First-principles data

GaN(0001) with H background coverage around the reaction site, reaction B(C2H5)3(g) + NH2* → NH(B(C2H5)2)* + C2H6(g) (exchange with a surface group; the two bonds swap partners) at a surface Ga atom, H on three top atoms in four, a neighbouring Ga bears H, 1.05 nm² cell | r²SCAN+rVV10 (remark: the surface rearranged as it relaxed) | zero-point correction to the activation barrier (from an intermediate): -0.19 eV | zero-point correction to the transition-state energy (relative to the separated reactants): -0.13 eV | zero-point correction to the adsorption energy before reaction: 0.04 eV | zero-point correction to the reaction energy (from the separated reactants to the separated products): -0.04 eV
aqueous oxidation of the Si-As bond of SiH2(OH)-AsH2 (a cluster model of arsenic-doped silicon) by H2O2 with HCl, 3 further explicit waters, etchant at 1 mol/L, its parts already together, multistep oxidation | ωB97M-V/C-PCM//B3LYP-D4 (remark: this method missed its lab check; no saddle was found, so a constrained structure stands in for it) | Gibbs energy of the first transition state relative to the separated reactants (Si-O forms, 25 °C): 49.3 kJ/mol